Calculated properties

| crystal | system | functional | remark | result |
|---|---|---|---|---|
| Te replacing Cu at the Σ5 [001](310) symmetrical tilt boundary of fcc Cu | GB coverage of one Te atom per 0.20 nm², uniaxial strain along the GB normal at 0 K with no lateral strain, 40-site bicrystal supercell, shortest dimension 3.6 Å, 12 Å between GBs, zero strain at the solute-free bicrystal length, positive in tension | PBEsol | not fully relaxed | normal traction at 18% strain 8.2 GPa |
| Zr substituting for Al at the Σ9 (221)[1-10] symmetric tilt grain boundary in CsCl-type NiAl | GB coverage of one Zr atom per 0.25 nm², uniaxial strain along the GB normal at 0 K with no lateral strain, 56-site bicrystal supercell, shortest dimension 4.0 Å, 14 Å between GBs, zero strain at the solute-free bicrystal length, positive in tension | RPBE | a lower structure of the boundary may exist | normal traction at 0% strain -3.3 GPa; normal traction at 3% strain 3.2 GPa; normal traction at 6% strain 8.4 GPa; normal traction at 9% strain 12.2 GPa; normal traction at 12% strain 14.6 GPa; normal traction at 15% strain 16.0 GPa |